HfVSe4 in Cmmm by DFT-PBEsol => electronic density of states near the Fermi level (within about 0.2 eV) 0.649 states/eV per atom, spin polarization ratio near the Fermi energy 82.78 %, maximum site-projected spin moment 1.219 μB
Nd2Fe12As4P3 in P-6 by DFT-PBE => formation energy from the elements -0.47 eV/atom